Calculated properties

| Formula | Case | Method | Remark | Transition level below conduction band (0/-2) [eV] | Transition level below conduction band (0/-1) [eV] | Transition level below conduction band (-1/-2) [eV] |
|---|---|---|---|---|---|---|
| an interstitial O2 molecule in amorphous InGaZnO4 of low density (4.75 g/cm³) | at a site beside a void where it rests at charge 0 as a triplet O2 molecule, with O bonded to no metal, and O bonded to Zn at 2.49 Å | DFT (r2SCAN) | a learned potential made the glass; not checked against measurements, and a related check on crystals missed; one site in one model | 0.08 | 0.39 | -0.23 |